Formula; Case; Functional; Remark; Arrhenius activation energy of molecular desorption (250 °C) [eV]; Log10 of the rate constant of molecular desorption in s⁻¹ (150 °C); Log10 of the rate constant of molecular desorption in s⁻¹ (250 °C); Log10 of the rate constant of molecular desorption in s⁻¹ (350 °C)
amorphous HfO₂ film surface with an areal OH density of 6.7/nm²; "GaCl3 adsorbed on a full inhibitor layer of (dimethylamino)trimethylsilane (bound by SiMe3(NMe2) + H* → SiC3H9* + C2H7N; 2.5 per nm²), 1.19 nm² surface unit cell"; transition-state theory on HSE06-D3(BJ)//r2SCAN+rVV10; "not checked against measurements; one patch of a glass that a learned potential made; with estimated vibrations"; 2.01; -5.8; -1.2; 1.9